First-principles data

Crystal  Case  Method  Remark  Quadrupole coupling C_Q of ¹¹⁵In [MHz]  Field-gradient asymmetry η
reduced-density amorphous InGaZnO<sub>4</sub> (ρ = 5.53 g cm⁻³)  In atom (bonded to 6 O at 2.12 to 2.29 Å), defect-free, quenched sample 1  r2SCAN  such values missed their lab check, which had only other elements; a learned potential made the glass  196  0.67